Q: What does MS2 give for Cu4CoIrMoW [Amm2]?
A: The density of states within about 0.4 eV of the Fermi level is 0.861 states/eV per atom.

Q: What does r2SCAN+rVV10 give for antimony phosphate (SbPO4) [P21/m]?
A: The computed smallest direct gap is 4.963 eV.